Calculated properties

Q: What does rVV10 give for CBrN in Pmmn (-0.8% biaxial strain in the (010) plane)?
A: The strain energy E$_s$ is 0.432 meV per atom and the average of the two in-plane principal stresses (tension taken as positive) is -0.418 GPa.

Q: What does Vashishta (force field) give for 36H-SiC ((0001) in-plane biaxial strain of +1%)?
A: The strain energy E$_s$ is 2.842 meV per atom and the average of the two in-plane principal stresses (tension taken as positive) is 4.327 GPa.

Q: What does CHGNet 0.3.0 (machine-learned potential) give for Ag2GeTe3 in Cmc21 (-1.5% biaxial strain in the (100) plane) (remark: doubtful: it relaxed to a cell whose proportions differ from the given one's by over 8%)?
A: The strain energy E$_s$ is 0.638 meV per atom and the average of the two in-plane principal stresses (tension taken as positive) is -0.190 GPa.

Q: What does r2SCAN give for CuCdGe$_2$As$_4$ in I-4 ((001) in-plane biaxial strain of +2.4%)?
A: The strain energy E$_s$ is 5.483 meV per atom and the average of the two in-plane principal stresses (tension taken as positive) is 1.562 GPa.

Task: estimate the PET-OMat-S (machine-learned potential) result for Zn$_3$PrBi$_2$ in P-3m1 ((0001) in-plane biaxial strain of +2.4%).
Answer: strain energy E$_s$ 4.677 meV per atom and average of the two in-plane principal stresses (tension taken as positive) 1.212 GPa

Q: What does r2SCAN give for ordered Cd$_{0.5}$Zn$_{0.5}$GeAs$_2$ in I-4 (uniaxial strain ε = +1.6% along [001])?
A: The strain energy E$_s$ is 1.167 meV per atom and the uniaxial stress (tension positive) is 1.024 GPa.

Task: estimate the BEEF-vdW result for W$_2$TiMoS$_8$ in P3m1 ((0001) in-plane biaxial strain of -0.8%).
Answer: strain energy E$_s$ 2.017 meV per atom and average of the two in-plane principal stresses (tension taken as positive) -1.924 GPa

Task: estimate the rev-vdW-DF2 result for tetradymite-type Sb$_2$SeTe$_2$ ((11-20) in-plane biaxial strain of -1%).
Answer: strain energy E$_s$ 1.466 meV per atom and average of the two in-plane principal stresses (tension taken as positive) -0.764 GPa

Q: What does r2SCAN give for Cs$_2$NaZnF$_6$ in Fm-3m ((111) in-plane biaxial strain of -1%)?
A: The strain energy E$_s$ is 0.840 meV per atom and the average of the two in-plane principal stresses (tension taken as positive) is -0.852 GPa.

Task: estimate the r2SCAN result for CuInSi$_2$O$_6$ in R3 ((0001) in-plane biaxial strain of +0.5%).
Answer: strain energy E$_s$ 0.623 meV per atom and average of the two in-plane principal stresses (tension taken as positive) 2.402 GPa

Q: What does r2SCAN give for Ca$_2$MgRhO$_6$ in R-3 ((0001) in-plane biaxial strain of -3.6%) (remark: not the ground state; doubtful)?
A: The strain energy E$_s$ is 29.99 meV per atom.

Q: What does LDA give for beta-MoSi$_2$ ((10-10) in-plane biaxial strain of +1.6%)?
A: The strain energy E$_s$ is 10.49 meV per atom and the average of the two in-plane principal stresses (tension taken as positive) is 7.921 GPa.

Task: estimate the r2SCAN result for BaNiO2 in Cmcm (+2.4% biaxial strain in the (100) plane, other dimensions held) (remark: doubtful: two programs disagree under PBEsol).
Answer: strain energy E$_s$ 10.47 meV per atom

Task: estimate the CHGNet 0.3.0 (machine-learned potential) result for stannite-type Cu$_2$CdSnTe$_4$ (uniaxial strain ε = +1% along [110]).
Answer: strain energy E$_s$ 0.065 meV per atom and uniaxial stress (tension positive) 0.094 GPa

Q: What does MEAM (force field) give for CrCo$_8$ in I4/mmm (uniaxial strain ε = +2.4% along [100])?
A: The strain energy E$_s$ is 3.943 meV per atom and the uniaxial stress (tension positive) is 4.651 GPa.

Q: What does PET-MAD-S 1.6 (machine-learned potential) give for Zn$_2$SiO$_4$-V ((100) in-plane biaxial strain of -1.2%)?
A: The strain energy E$_s$ is 2.730 meV per atom and the average of the two in-plane principal stresses (tension taken as positive) is -3.785 GPa.

Task: estimate the EAM (force field) result for 4H-Ag in P63/mmc (-1% uniaxial strain along [0001]).
Answer: strain energy E$_s$ 0.782 meV per atom and uniaxial stress (tension positive) -1.465 GPa

Task: estimate the optB88-vdW result for 4H-Ge (+4.5% shear, axes [0001] and [11-20]).
Answer: strain energy E$_s$ 5.438 meV per atom and shear stress 1.617 GPa

Task: estimate the PBEsol result for In$_3$PAsSb in Pm (uniaxial strain ε = -1.2% along [100]).
Answer: strain energy E$_s$ 0.895 meV per atom and uniaxial stress (tension positive) -0.812 GPa

Task: estimate the r2SCAN result for BiNbO$_4$ in C2/c ((010) in-plane biaxial strain of +1.5%).
Answer: strain energy E$_s$ 4.885 meV per atom and average of the two in-plane principal stresses (tension taken as positive) 4.129 GPa

Q: What does MEAM (force field) give for Fe3CoNi8 in Cmmm (+0.5% biaxial strain in the (001) plane)?
A: The strain energy E$_s$ is 0.522 meV per atom and the average of the two in-plane principal stresses (tension taken as positive) is 1.478 GPa.

Task: estimate the r²SCAN+rVV10 result for RuO$_4$ in C2/c ((001) in-plane biaxial strain of +1%).
Answer: strain energy E$_s$ 0.011 meV per atom and average of the two in-plane principal stresses (tension taken as positive) 0.412 GPa

Q: What does PET-MAD-S 1.6 (machine-learned potential) give for Cd$_3$CaO$_4$ in Cmmm ((001) in-plane biaxial strain of +1%)?
A: The strain energy E$_s$ is 1.806 meV per atom and the average of the two in-plane principal stresses (tension taken as positive) is 2.150 GPa.

Task: estimate the PBEsol result for chalcopyrite ZnSnSb$_2$ ((110) in-plane biaxial strain of -2%).
Answer: strain energy E$_s$ 7.369 meV per atom and average of the two in-plane principal stresses (tension taken as positive) -1.921 GPa

Task: estimate the PBEsol result for Ni$_4$Cu$_3$Zn in I4/mmm ((100) in-plane biaxial strain of -0.8%).
Answer: strain energy E$_s$ 1.736 meV per atom and average of the two in-plane principal stresses (tension taken as positive) -3.132 GPa

Q: What does PBEsol give for CsGeO$_6$Cl in P312 (uniaxial strain ε = +1.6% along [11-20])?
A: The strain energy E$_s$ is 1.486 meV per atom and the uniaxial stress (tension positive) is 2.232 GPa.

Task: estimate the r2SCAN result for CsTaAs$_2$O$_8$ in C2/m (+1% biaxial strain in (010), no Poisson relaxation).
Answer: strain energy E$_s$ 0.176 meV per atom and average of the two in-plane principal stresses (tension taken as positive) 0.475 GPa

Task: estimate the PET-OMAD-S+D3(BJ) (machine-learned potential) result for NaMgSb in P4/nmm (uniaxial strain ε = -2% along [110]).
Answer: strain energy E$_s$ 1.468 meV per atom and uniaxial stress (tension positive) -0.931 GPa

Task: estimate the PET-OMat-S (machine-learned potential) result for Ir$_3$Te$_4$ in R-3m ((11-20) in-plane biaxial strain of -1.6%).
Answer: strain energy E$_s$ 3.248 meV per atom and average of the two in-plane principal stresses (tension taken as positive) -1.497 GPa

Q: What does MEAM (force field) give for Pt$_3$Cu$_4$ in R3m ((0001) in-plane biaxial strain of -2%)?
A: The strain energy E$_s$ is 10.91 meV per atom and the average of the two in-plane principal stresses (tension taken as positive) is -6.753 GPa.

Q: What does MEAM (force field) give for MnFe3Co3 in Fmm2 (+2.4% uniaxial strain along [010])?
A: The strain energy E$_s$ is 3.697 meV per atom and the uniaxial stress (tension positive) is 4.341 GPa.

Task: estimate the MACE-MPA-0 (machine-learned potential) result for IrAlO$_4$ in I4$_1$md (uniaxial strain ε = +2% along [110]).
Answer: strain energy E$_s$ 1.320 meV per atom and uniaxial stress (tension positive) 2.158 GPa